Calculated properties

formula & theory & remark & clamped-ion inverse interface capacitance [m²/F] & ΔEOT in the optical (ion-clamped) limit [angstrom] \\
\hline
P4/nmm LaOCl(001) on Im-3m Fe(100) & r²SCAN+rVV10 & an idealized interface; this method failed its lab check & -0.5 & -0.2 \\
Pmc21 AlGaN2(010) on Pnma NiSi(011) & r²SCAN+rVV10 & an idealized interface; this method failed its lab check & 0.0 & 0.0 \\
TeO₂(101) [P4₁2₁2] deposited on Nb(100) [Im3̄m] & r²SCAN+rVV10 & an idealized interface; this method failed its lab check & 0.3 & 0.1 \\
Fm-3m ZrO2(111) on monolayer SnS2 & r²SCAN+rVV10 & an idealized interface; this method failed its lab check & 5.4 & 1.9 \\